InGa3N3As (P3m1); r2SCAN+rVV10; volume 14.9 Å³ per atom
MgY2NiCu (Cmmm, No. 65); revPBE; near-Fermi-level density of states (DOS, window half-width ≈ 0.2 eV) 0.768 states/eV per atom
beta-MoSi2 (P6222, No. 180); PW91 (remark: doubtful: it includes the strain energy of another functional's geometry); enthalpy of formation -0.41 eV/atom [experimental value: MoSi2 (I4/mmm): formation enthalpy = -131.9 kJ/mol (298 K)]
WMoSSe3 (P3m1); GFN1-xTB (tight binding); volume 18.8 Å³ per atom
ordered Zn0.5Hg0.5S0.5Se0.5 (R3m, No. 160), -2% uniaxial strain along [11-20]; DFT-PBEsol; strain energy Es 1.814 meV per atom; uniaxial stress (tension positive) -1.173 GPa
HfPtGe2 (Pmn21, No. 31), -1% biaxial strain in the (001) plane; PET-OMAD-S (machine-learned potential); volume 17.4 Å³ per atom
ScHfNi4 (F-43m, No. 216); PET-OMat-S (machine-learned potential); G_VRH 67.55 GPa; Hill-averaged Young's modulus 177.5 GPa; C11 229.4 GPa; C12 123.3 GPa; C44 79.40 GPa
Mg3S2Se (I-4m2); DFT (LDA); enthalpy of formation -1.34 eV/atom